Simulation summary

With r2SCAN+rVV10 with HSE06 band edges, we obtain for Zr on Nd's site in Na3NdSc2Te6 (C2/m) a luminescence band width at 300 K for capture of a hole by the defect with charge 0 of 0.25 eV.
Calculations on H vacancy in C4H6AgN3 (I-42d) (site 16e at 0.06 0.62 0.63) with HSE06 yield a trap level Et − Ev (0/-1) of 2.78 eV and a trap depth Ec − Et (0/-1) of 1.49 eV.
Calculations on Sr vacancy in SrP3 (C2/m) (site 4i at 0.04 0 0.24, in the growth that favours it most) with r2SCAN with HSE06 band edges (remark: further charges may be stable) yield a formation energy (EF = Eg/2) of 0.94 eV.
With r²SCAN, we obtain for a random solid solution of Ba2Y0.5Tm0.5RuO6 (Fm-3m) a heat of formation of -2.78 eV/atom.